Within HSE06, an O dangling bond (backed by one Si) with added CH3 near the interface of SiO2 on the polar faces of 4H-SiC (3.3 Å deep in amorphous SiO$_2$ measured from interface 1, SiO$_2$ on the (0001) Si face of 4H-SiC) (remark: one site in one model; shallow levels aren't counted; a lower structure may be missing) is found to have a stable charge with the Fermi level at the VBM of 4H-SiC of 2 e and a stable charge with the Fermi level at the CBM of 4H-SiC of 0.00 e.